Calculated properties

Task: estimate the DD-PBE0 on HSE06 geometries result for the (N$_\text{i}$–Y$_\text{Al}$) defect complex in 2H-aluminum nitride (charge +2, spin 1/2, about C1 symmetry, nucleus: Al with 4 N at 1.82 to 1.96 Å, 2.79 Å from the atom with the most spin) (remark: the isotropic part lacks core polarization).
Answer: ²⁷Al Fermi contact coupling A$_{iso}$ 26.8 MHz and ²⁷Al dipolar hyperfine coupling b (A$_{∥}$ = a$_{iso}$ + 2b) 7.54 MHz

Q: What does PBEsol on HSE06 geometries give for Ca$_\text{Al}$ in corundum (aluminum oxide) (charge +2, spin 3/2, about C3 symmetry, nucleus: Al with 6 O at 1.82 to 1.99 Å, 3.25 Å from the atom with the most spin, mean of 3 alike) (remark: the ground state is unsure; the isotropic part lacks core polarization)?
A: The ²⁷Al Fermi contact coupling A$_{iso}$ is -3.49 MHz and the ²⁷Al dipolar hyperfine coupling b (A$_{∥}$ = a$_{iso}$ + 2b) is 0.22 MHz.